{"formula": "Gd2TiAlO6", "sg": "P4/mmm", "xc": "DFT-PBEsol", "remark": "doubtful", "electronic DOS in a window of about ±0.2 eV centered on the Fermi energy [states/eV per atom]": 0.716, "spin polarization near EF [%]": -95.68}